Task: estimate the r²SCAN+rVV10 result for polar Pca2₁ Hf₀.₅Zr₀.₅O₂ containing Ba on 3.12% of cation sites together with compensating O-site vacancies on 1.56% of O sites ((001) film, -3% biaxial strain, one Zr₁₆Hf₁₅BaO₆₃ SQS).
Answer: average QTAIM atomic charge of Hf 2.71 e

Task: estimate the r²SCAN+rVV10 result for antipolar orthorhombic Pbca Hf₀.₅Zr₀.₅O₂ (lattice-matched to the polar phase's (101) plane under 0% biaxial strain, own minimum-energy orientation, cation disorder from a single Hf₁₆Zr₁₆O₆₄ SQS).
Answer: average QTAIM atomic charge of Hf 2.73 e, average QTAIM atomic charge of Zr 2.69 e and average QTAIM atomic charge of O -1.36 e